Computed values

Ag₃Li₄ (I4/mmm) by r²SCAN → average DOS within approximately ±0.2 eV of the Fermi level 0.293 states/eV per atom
CoMnTi₆ (I4/mmm), under 6 GPa by r²SCAN → average DOS within approximately ±0.2 eV of the Fermi level 1.047 states/eV per atom
LuC₂ (C2/c), keeping the GdC₂ lattice by HSE06 → average DOS within approximately ±0.2 eV of the Fermi level 0.237 states/eV per atom
Ru₇Ti₂ (Fmmm), keeping the Ti₂Co₇ lattice by PBEsol → average DOS within approximately ±0.2 eV of the Fermi level 0.958 states/eV per atom
fluorite-type Sn₂Pt, ε_biax = +1.5% in the (111) plane by r²SCAN → average DOS within approximately ±0.2 eV of the Fermi level 0.327 states/eV per atom, mean Fermi speed 9.117 10⁵ m/s, elastic strain energy 4.245 meV per atom, mean biaxial stress (tension positive) 2.047 GPa
V3Zn2 (I4/mmm) by PBEsol → average DOS within approximately ±0.2 eV of the Fermi level 0.739 states/eV per atom
Zr₂WVC₄ (R3̄m), keeping the VWTi₂C₄ lattice by PBEsol → average DOS within approximately ±0.2 eV of the Fermi level 0.326 states/eV per atom
ReMo₂S₃Se₃ (Cm) by PBEsol → average DOS within approximately ±0.2 eV of the Fermi level 0.441 states/eV per atom